Relaxed structures from a DFT study of Br on As's site in Ga7AlAs8 (F-43m)

They can include metastable forms and reference structures, such as a clean host or a free molecule. Learned potentials proposed many of the starting structures, and made any amorphous part.

A periodic cell (Al4As31BrGa28, charge +2), relaxed in r2SCAN with forces of up to 0.13 eV/Å left:
64
Lattice="0 11.3396 0 -11.3396 0 0 0 0 11.3396" pbc="T T T"
As -7.112 1.406 1.399
As -1.407 1.424 1.413
As -9.931 4.227 1.401
As -4.209 4.308 1.379
As -7.031 7.128 1.38
As -1.406 7.104 1.403
As -9.916 9.933 1.412
As -4.235 9.933 1.404
Ga -5.439 2.646 2.622
Ga -8.686 5.895 2.628
Ga -0.015 2.843 2.841
Ga -2.798 5.694 2.833
Ga -5.644 8.54 2.833
Ga -0.005 8.526 2.82
Ga -8.496 11.323 2.842
Ga -2.811 11.332 2.82
As -9.943 1.396 4.233
As -1.422 4.254 4.247
As -4.246 7.092 4.228
As -7.084 9.917 4.247
As -1.419 9.918 4.249
As -4.224 1.388 4.287
Br -7.082 4.263 4.305
As -9.95 7.115 4.288
Ga -2.81 2.84 5.674
Ga -0.027 5.662 5.665
Ga -8.498 8.53 5.674
Ga -2.833 8.506 5.672
Ga -5.676 11.312 5.665
Al -0.016 11.322 5.683
Al -5.574 5.767 5.764
Ga -8.682 2.658 5.866
As -7.052 1.392 7.118
As -1.414 1.418 7.087
As -4.242 4.234 7.089
As -9.947 4.286 7.118
As -7.106 7.098 7.09
As -1.412 7.095 7.085
As -9.921 9.924 7.088
As -4.243 9.927 7.085
Ga -2.83 0.006 8.505
Ga -5.654 2.84 8.523
Ga -0.014 2.822 8.52
Ga -8.499 5.684 8.524
Ga -2.828 5.679 8.496
Ga -11.334 8.509 8.505
Ga -5.659 8.512 8.496
Ga -8.517 11.325 8.52
As -9.922 1.416 9.926
As -4.251 1.412 9.926
As -7.082 4.256 9.909
As -1.416 4.263 9.911
As -9.927 7.088 9.926
As -4.24 7.099 9.909
As -7.078 9.922 9.911
As -1.411 9.928 9.913
Ga 0 -0.001 11.335
Ga -8.494 2.845 11.308
Ga -2.813 2.826 11.315
Ga -5.664 5.675 11.293
Al -0.009 5.675 11.33
Ga -8.513 8.524 11.316
Ga -2.824 8.515 11.327
Al -5.664 11.329 11.328

A periodic cell (Al4As31BrGa28), relaxed in r2SCAN:
64
Lattice="0 11.3396 0 -11.3396 0 0 0 0 11.3396" pbc="T T T"
Ga -2.839 2.809 0.001
Ga -8.529 8.499 0.001
As -7.094 1.405 1.384
As -1.411 1.419 1.408
As -9.934 4.244 1.385
As -4.226 4.281 1.386
As -7.058 7.114 1.387
As -1.411 7.097 1.412
As -9.917 9.928 1.407
As -4.242 9.927 1.413
Ga -5.511 2.684 2.688
Ga -8.655 5.828 2.689
Ga -0.012 2.837 2.819
Ga -2.824 5.678 2.828
Ga -5.659 8.514 2.83
Ga -0.017 8.525 2.83
Ga -8.501 11.328 2.819
Ga -2.814 11.321 2.832
As -9.964 1.376 4.205
As -1.407 4.263 4.236
As -4.248 7.088 4.235
As -7.077 9.93 4.235
As -4.219 1.398 4.26
Br -7.076 4.271 4.348
As -9.94 7.122 4.261
As -1.424 9.913 4.261
Ga -2.809 2.844 5.66
Ga -0.018 5.681 5.665
Ga -8.494 8.529 5.663
Ga -2.848 8.49 5.684
Ga -5.659 11.319 5.665
Al -0.018 11.322 5.673
Al -5.578 5.76 5.769
Ga -8.916 2.422 6.09
As -7.04 1.362 7.134
As -1.411 1.424 7.084
As -4.236 4.245 7.085
As -9.976 4.298 7.135
As -7.093 7.101 7.086
As -1.416 7.096 7.08
As -9.917 9.928 7.083
As -4.242 9.923 7.081
Ga -2.834 0.006 8.498
Ga -5.654 2.832 8.511
Ga -0.036 2.839 8.543
Ga -8.507 5.684 8.513
Ga -2.828 5.673 8.51
Ga -11.334 8.504 8.498
Ga -5.667 8.512 8.51
Ga -8.499 11.302 8.541
As -9.917 1.42 9.914
As -4.249 1.416 9.92
As -7.074 4.263 9.902
As -1.432 4.265 9.941
As -9.924 7.089 9.921
As -4.245 7.095 9.909
As -7.073 9.908 9.942
As -1.408 9.931 9.91
Ga -11.334 0.004 11.337
Ga -8.494 2.845 11.305
Ga -5.666 5.674 11.318
Al -0.014 5.681 11.331
Ga -2.827 8.512 11.329
Al -5.656 11.325 11.331

A periodic cell (Al4As31BrGa28, charge +1, atomic moments summing to 0.5 μB), relaxed in r2SCAN with forces of up to 0.14 eV/Å left:
64
Lattice="0 11.3396 0 -11.3396 0 0 0 0 11.3396" pbc="T T T"
As -7.105 1.408 1.391
As -1.41 1.422 1.411
As -9.93 4.235 1.391
As -4.211 4.3 1.377
As -7.039 7.126 1.377
As -1.406 7.104 1.404
As -9.917 9.93 1.411
As -4.236 9.933 1.403
Ga -5.474 2.672 2.655
Ga -8.665 5.862 2.658
Ga -0.012 2.842 2.829
Ga -2.808 5.689 2.828
Ga -5.65 8.531 2.827
Ga -0.01 8.522 2.829
Ga -8.497 11.326 2.831
Ga -2.816 11.329 2.829
As -9.94 1.399 4.225
As -1.413 4.26 4.239
As -4.248 7.091 4.227
As -7.078 9.925 4.239
As -4.22 1.397 4.273
Br -7.089 4.251 4.337
As -9.941 7.118 4.274
As -1.417 9.921 4.25
Ga -2.806 2.843 5.665
Ga -0.021 5.673 5.663
Ga -8.496 8.533 5.665
Ga -2.839 8.5 5.675
Ga -5.666 11.317 5.663
Al -0.012 11.326 5.676
Al -5.579 5.76 5.767
Ga -8.707 2.632 5.894
As -7.047 1.389 7.118
As -1.409 1.42 7.084
As -4.237 4.237 7.084
As -9.95 4.292 7.118
As -7.101 7.102 7.085
As -1.414 7.095 7.082
As -9.919 9.929 7.085
As -4.243 9.924 7.083
Ga -2.833 0.005 8.501
Ga -5.65 2.837 8.52
Ga -0.016 2.828 8.523
Ga -8.502 5.689 8.52
Ga -2.829 5.673 8.501
Ga -11.334 8.506 8.501
Ga -5.666 8.509 8.501
Ga -8.511 11.323 8.522
As -9.92 1.419 9.918
As -4.247 1.412 9.926
As -7.077 4.261 9.903
As -1.413 4.267 9.917
As -9.927 7.091 9.925
As -4.239 7.1 9.906
As -7.073 9.925 9.917
As -1.407 9.932 9.909
Ga -11.337 0.002 11.337
Ga -8.492 2.847 11.304
Ga -2.82 2.824 11.325
Ga -5.663 5.676 11.301
Al -0.008 5.675 11.332
Ga -8.516 8.518 11.325
Ga -2.824 8.515 11.325
Al -5.664 11.33 11.331

A periodic cell (Al4As31BrGa28, charge +2), relaxed in r2SCAN with forces of up to 0.14 eV/Å left:
64
Lattice="0 11.3396 0 -11.3396 0 0 0 0 11.3396" pbc="T T T"
Ga -8.498 2.843 0.012
Al -0.013 5.641 0.005
Ga -5.69 5.652 0.018
Al -5.699 11.326 0.004
Ga -11.16 0.18 0.168
Ga -3.011 8.331 0.168
As -7.084 1.422 1.418
As -1.451 1.437 1.438
As -4.256 4.247 1.42
As -9.918 4.257 1.418
As -7.094 7.085 1.422
As -1.393 7.066 1.441
As -9.903 9.89 1.439
As -4.274 9.946 1.441
Ga -8.495 0.016 2.842
Ga -11.325 2.846 2.842
Ga -5.676 2.838 2.838
Ga -8.502 5.664 2.839
Ga -2.853 5.658 2.85
Ga -5.681 8.487 2.85
Ga -0.007 8.508 2.86
Ga -2.834 11.333 2.859
As -4.259 1.418 4.249
As -7.085 4.254 4.249
As -9.923 7.083 4.25
As -7.091 9.923 4.249
As -9.923 1.419 4.254
As -1.417 4.251 4.251
As -4.266 7.074 4.262
As -1.419 9.922 4.253
Ga -2.837 8.502 5.639
Al -0.004 11.338 5.643
Ga -5.68 0.007 5.657
Ga -8.501 2.841 5.655
Ga -2.849 2.844 5.657
Ga -11.333 5.663 5.659
Al -5.681 5.66 5.675
Ga -8.497 8.493 5.659
As -7.082 1.431 7.075
As -1.377 1.447 7.063
As -9.91 4.259 7.076
As -4.252 4.254 7.085
As -7.086 7.089 7.084
As -1.449 7.069 7.069
As -4.273 9.89 7.068
As -9.896 9.966 7.064
Ga -3.003 0.183 8.325
Ga -11.164 8.344 8.332
Ga -8.468 0.006 8.499
Ga -5.674 2.847 8.497
Ga -11.337 2.874 8.499
Ga -2.834 5.646 8.508
Ga -8.496 5.669 8.496
Ga -5.696 8.507 8.509
As -9.901 1.441 9.878
As -7.092 4.251 9.92
As -1.419 4.252 9.92
As -4.284 7.056 9.896
As -7.09 9.921 9.92
Br -1.442 9.892 9.937
As -4.28 1.426 9.959
As -9.915 7.061 9.96
Ga -2.836 2.857 11.331
Ga -8.484 8.503 11.332

A periodic cell (Al8As63BrGa56, charge +2), relaxed in r2SCAN:
128
Lattice="-11.3396 0 11.3396 0 11.3396 11.3396 -11.3396 11.3396 0" pbc="T T T"
As -1.414 1.417 1.415
As -4.252 4.247 1.418
As -7.096 7.09 1.416
As -9.924 9.927 1.416
Ga -5.677 2.841 2.838
Ga -8.502 5.667 2.837
Ga -2.853 5.652 2.856
Ga -5.691 8.49 2.856
As -4.253 1.419 4.245
As -1.404 4.254 4.249
As -9.924 7.091 4.244
As -12.755 9.929 4.231
As -7.085 4.26 4.253
As -4.254 7.09 4.26
As -7.089 9.938 4.252
As -9.924 12.758 4.254
Ga -2.853 2.86 5.647
Ga -8.485 8.491 5.649
Al -11.349 11.335 5.641
Ga -8.5 2.843 5.662
Al -5.672 5.671 5.669
Ga -0.001 5.675 5.675
Ga -2.84 8.501 5.683
Ga -5.664 11.34 5.675
As -7.096 1.419 7.086
As -9.922 4.246 7.088
As -4.252 4.263 7.087
As -12.788 7.059 7.057
As -7.08 7.091 7.086
As -1.412 7.091 7.089
As -15.622 9.895 7.057
As -4.25 9.928 7.09
As -9.896 9.953 7.062
As -12.732 12.786 7.061
As -7.086 12.76 7.085
As -9.919 15.594 7.086
Ga -11.145 8.309 8.308
Ga -14.369 11.533 8.312
Ga -5.693 2.861 8.486
Ga -8.483 5.652 8.486
Ga -2.84 5.685 8.498
Ga -5.657 8.501 8.5
Ga -8.47 11.331 8.514
Ga -11.351 14.211 8.514
As -9.925 1.417 9.926
As -12.755 4.234 9.926
As -7.09 4.255 9.937
As -15.621 7.06 9.893
As -4.25 7.091 9.927
As -18.448 9.928 9.924
Br -12.761 9.92 9.921
As -7.062 9.926 9.922
As -1.417 9.925 9.922
As -15.62 12.789 9.948
As -9.896 12.786 9.897
As -4.252 12.755 9.922
As -12.756 15.62 9.921
As -7.086 15.595 9.908
As -9.927 18.429 9.92
As -9.895 7.063 9.951
Ga -8.511 2.83 11.343
Al -11.348 5.643 11.332
Ga -5.664 5.675 11.339
Ga -8.466 8.515 11.33
Ga -2.831 8.511 11.338
Al -17.037 11.334 11.33
Al -5.657 11.346 11.344
Ga -0.003 11.338 11.337
Ga -14.164 14.213 11.328
Ga -2.84 14.163 11.342
Al -11.335 17.025 11.343
Ga -8.519 19.842 11.341
Ga -8.482 14.2 11.359
Ga -5.692 16.99 11.358
Ga -14.368 8.315 11.531
Ga -11.147 11.534 11.536
As -9.923 4.257 12.756
As -12.73 7.064 12.783
As -7.086 7.084 12.76
As -9.892 9.896 12.787
As -4.252 9.923 12.754
As -15.619 9.952 12.785
As -18.424 12.758 12.754
As -12.784 12.789 12.787
As -7.079 12.757 12.754
As -15.594 15.593 12.761
As -9.924 15.603 12.755
As -12.758 18.43 12.752
Ga -11.336 2.83 14.167
Ga -11.35 8.515 14.212
Ga -5.661 8.507 14.168
Ga -19.85 11.345 14.168
Ga -14.164 11.329 14.21
Ga -2.84 11.345 14.16
Ga -8.481 11.362 14.198
Ga -17.013 14.174 14.175
Ga -11.32 14.201 14.198
Ga -19.844 17.006 14.175
Ga -14.173 17.02 14.168
Ga -11.339 19.843 14.161
As -9.92 7.085 15.593
As -12.756 9.924 15.618
As -7.088 9.909 15.591
As -15.593 12.76 15.592
As -9.924 12.758 15.601
As -18.426 15.594 15.594
As -12.772 15.595 15.593
As -15.596 18.424 15.592
Ga -8.511 8.506 17.017
Al -11.334 11.345 17.022
Ga -5.694 11.359 16.985
Ga -19.845 14.175 17.006
Ga -14.173 14.169 17.017
Al -17.009 17.01 17.009
Ga -11.321 16.99 16.987
Ga -14.166 19.855 16.968
As -9.924 9.923 18.427
As -12.757 12.755 18.426
As -15.595 15.593 18.423
As -18.426 18.425 18.422
Ga -11.339 8.511 19.847
Ga -14.171 11.342 19.847
Ga -8.518 11.344 19.84
Ga -17.001 14.17 19.845
Ga -11.338 14.163 19.84
Ga -19.85 17.019 19.845
Ga -14.167 16.97 19.853
Ga -17.049 19.855 19.853

A periodic cell (Al4As31BrGa28, charge +2), relaxed in HSE06:
64
Lattice="0 11.3396 0 -11.3396 0 0 0 0 11.3396" pbc="T T T"
Ga -8.493 2.849 0.012
Al -0.011 5.645 0.004
Ga -5.689 5.651 0.016
Al -5.697 11.329 0.004
Ga -11.149 0.192 0.184
Ga -3.014 8.325 0.176
As -7.086 1.419 1.415
As -1.447 1.441 1.44
As -4.258 4.248 1.42
As -9.922 4.256 1.416
As -7.091 7.083 1.42
As -1.397 7.063 1.443
As -9.9 9.894 1.441
As -4.277 9.943 1.442
Ga -8.49 0.016 2.847
Ga -11.325 2.85 2.848
Ga -5.676 2.836 2.837
Ga -8.505 5.666 2.837
Ga -2.856 5.655 2.853
Ga -5.686 8.486 2.853
Ga -0.007 8.508 2.858
Ga -2.833 11.333 2.857
As -4.254 1.419 4.249
As -7.086 4.256 4.249
As -9.923 7.085 4.249
As -9.923 1.417 4.255
As -1.418 4.253 4.25
As -4.265 7.076 4.261
As -7.088 9.923 4.252
As -1.418 9.923 4.256
Ga -2.838 8.502 5.641
Al -0.002 11.338 5.646
Ga -5.683 0.011 5.653
Ga -8.501 2.839 5.658
Ga -2.848 2.849 5.654
Ga -11.332 5.658 5.654
Al -5.68 5.662 5.674
Ga -8.493 8.492 5.654
As -7.083 1.426 7.078
As -1.382 1.444 7.061
As -9.914 4.258 7.077
As -4.253 4.255 7.084
As -7.087 7.088 7.084
As -1.448 7.064 7.065
As -4.278 9.894 7.064
As -9.898 9.958 7.063
Ga -3.022 0.194 8.313
Ga -11.153 8.325 8.319
Ga -8.472 0.003 8.5
Ga -11.337 2.87 8.5
Ga -5.679 2.85 8.494
Ga -2.834 5.646 8.509
Ga -8.491 5.662 8.494
Ga -5.696 8.507 8.508
As -9.898 1.443 9.884
As -7.089 4.251 9.921
As -1.417 4.252 9.922
As -4.282 7.06 9.899
As -7.09 9.923 9.922
Br -1.441 9.896 9.937
As -4.284 1.432 9.955
As -9.909 7.058 9.955
Ga -2.838 2.857 11.333
Ga -8.484 8.503 11.334

A periodic cell (Al4As31BrGa28, charge +1, net moment 1 μB), relaxed in HSE06:
64
Lattice="0 11.3396 0 -11.3396 0 0 0 0 11.3396" pbc="T T T"
Ga -8.494 2.847 0.01
Al -0.003 5.649 0.001
Ga -5.685 5.655 0.016
Al -5.693 11.337 0.001
Ga -11.182 0.159 0.167
Ga -3.021 8.319 0.181
As -7.09 1.417 1.417
As -1.435 1.447 1.437
As -4.252 4.25 1.417
As -9.924 4.251 1.417
As -7.09 7.088 1.416
As -1.394 7.064 1.441
As -9.894 9.906 1.437
As -4.277 9.947 1.441
Ga -5.673 2.833 2.833
Ga -8.508 5.668 2.833
Ga -8.496 0.006 2.853
Ga -2.832 0.005 2.85
Ga -11.334 2.844 2.853
Ga -2.855 5.657 2.853
Ga -11.336 8.509 2.85
Ga -5.684 8.486 2.852
As -7.085 4.257 4.247
As -1.418 4.26 4.245
As -7.081 9.924 4.246
As -1.411 9.93 4.249
As -9.924 1.416 4.255
As -4.255 1.419 4.252
As -9.923 7.085 4.253
As -4.262 7.08 4.263
Ga -2.831 8.51 5.642
Ga -5.686 0.004 5.658
Al 0 0 5.657
Ga -8.502 2.838 5.66
Ga -2.846 2.847 5.657
Al -5.678 5.664 5.677
Ga 0.001 5.655 5.659
Ga -8.495 8.495 5.656
As -7.082 1.425 7.079
As -1.396 1.439 7.064
As -4.256 4.25 7.084
As -9.915 4.26 7.079
As -7.092 7.086 7.084
As -1.436 7.068 7.059
As -9.902 9.944 7.064
As -4.274 9.905 7.059
Ga -3.008 0.16 8.349
Ga -11.183 8.335 8.351
Ga -8.487 0.006 8.496
Ga -5.684 2.845 8.504
Ga -11.335 2.855 8.495
Ga -8.496 5.657 8.504
Ga -2.832 5.65 8.497
Ga -5.691 8.509 8.497
As -9.9 1.442 9.897
As -4.282 1.437 9.947
As -7.081 4.26 9.921
As -1.411 4.255 9.915
As -9.904 7.059 9.947
As -4.278 7.062 9.893
As -7.086 9.929 9.914
Br -1.445 9.894 9.943
Ga -2.832 2.856 11.328
Ga -8.485 8.509 11.329

A periodic cell (Al4As31BrGa28, charge +2), relaxed in DD-RSH-CAM:
64
Lattice="0 11.3396 0 -11.3396 0 0 0 0 11.3396" pbc="T T T"
Ga -8.497 2.843 0.013
Al -0.012 5.642 0.004
Ga -5.689 5.652 0.018
Al -5.698 11.327 0.003
Ga -11.16 0.18 0.169
Ga -3.011 8.331 0.169
As -7.079 1.415 1.413
As -1.45 1.437 1.438
As -4.256 4.248 1.42
As -9.925 4.261 1.414
As -7.094 7.085 1.422
As -1.389 7.06 1.437
As -9.903 9.89 1.438
As -4.28 9.951 1.437
Ga -8.496 0.016 2.843
Ga -11.326 2.845 2.843
Ga -5.677 2.838 2.837
Ga -8.502 5.663 2.839
Ga -2.854 5.658 2.851
Ga -5.682 8.486 2.851
Ga -0.008 8.508 2.859
Ga -2.834 11.332 2.859
As -4.258 1.419 4.248
As -9.921 7.085 4.248
As -7.09 9.923 4.249
As -9.926 1.415 4.258
As -7.08 4.259 4.255
As -1.417 4.252 4.251
As -4.269 7.07 4.266
As -1.414 9.927 4.259
Ga -2.838 8.502 5.639
Al -0.004 11.338 5.643
Ga -5.68 0.007 5.657
Ga -8.501 2.84 5.655
Ga -2.849 2.844 5.657
Ga -11.333 5.663 5.658
Al -5.68 5.66 5.675
Ga -8.497 8.493 5.659
As -7.082 1.431 7.075
As -1.372 1.441 7.058
As -9.91 4.259 7.075
As -4.258 4.259 7.08
As -7.081 7.083 7.08
As -1.449 7.069 7.068
As -4.273 9.89 7.067
As -9.902 9.97 7.059
Ga -3.004 0.182 8.325
Ga -11.164 8.344 8.333
Ga -8.467 0.005 8.498
Ga -5.675 2.846 8.497
Ga -11.338 2.874 8.498
Ga -2.833 5.645 8.507
Ga -8.496 5.668 8.496
Ga -5.697 8.507 8.509
As -9.9 1.442 9.877
As -7.092 4.251 9.92
As -1.415 4.257 9.926
As -4.283 7.057 9.895
As -7.086 9.926 9.926
Br -1.441 9.893 9.937
As -4.284 1.423 9.962
As -9.918 7.058 9.963
Ga -2.837 2.856 11.332
Ga -8.484 8.503 11.333

A periodic cell (Al4As31BrGa28, charge +1, net moment 1 μB), relaxed in DD-RSH-CAM:
64
Lattice="0 11.3396 0 -11.3396 0 0 0 0 11.3396" pbc="T T T"
Ga -8.498 2.843 0.006
Al -0.004 5.647 0.004
Ga -5.682 5.658 0.013
Al -5.694 11.337 0.004
Ga -11.186 0.155 0.161
Ga -3.016 8.324 0.175
As -7.089 1.416 1.414
As -1.438 1.441 1.435
As -9.925 4.252 1.414
As -4.252 4.252 1.417
As -7.089 7.088 1.416
As -1.389 7.066 1.435
As -9.9 9.904 1.435
As -4.275 9.952 1.435
Ga -8.499 0.004 2.848
Ga -11.336 2.842 2.848
Ga -5.671 2.831 2.833
Ga -8.51 5.67 2.832
Ga -2.852 5.66 2.85
Ga -5.681 8.49 2.849
Ga -2.833 0.006 2.851
Ga -11.335 8.507 2.851
As -7.081 4.26 4.248
As -1.417 4.258 4.246
As -7.082 9.924 4.247
As -9.928 1.413 4.255
As -4.255 1.419 4.254
As -9.923 7.085 4.254
As -4.265 7.077 4.264
As -1.409 9.932 4.25
Ga -2.832 8.509 5.643
Ga -5.681 0.001 5.661
Al -0.001 0 5.658
Ga -8.502 2.839 5.66
Ga -2.844 2.843 5.66
Al -5.678 5.663 5.679
Ga -0.001 5.659 5.661
Ga -8.499 8.496 5.659
As -7.079 1.426 7.08
As -1.39 1.434 7.065
As -9.915 4.263 7.079
As -4.257 4.251 7.081
As -7.091 7.084 7.081
As -1.438 7.071 7.065
As -4.271 9.902 7.064
As -9.907 9.95 7.065
Ga -3.001 0.157 8.353
Ga -11.187 8.341 8.356
Ga -8.485 0.008 8.495
Ga -5.68 2.843 8.506
Ga -11.333 2.856 8.495
Ga -8.498 5.661 8.506
Ga -2.834 5.65 8.496
Ga -5.691 8.507 8.497
As -9.903 1.439 9.892
As -7.082 4.259 9.921
As -1.409 4.258 9.916
As -4.275 7.065 9.89
As -7.083 9.932 9.916
Br -1.445 9.895 9.944
As -4.283 1.428 9.952
As -9.912 7.059 9.952
Ga -2.832 2.856 11.329
Ga -8.486 8.509 11.329
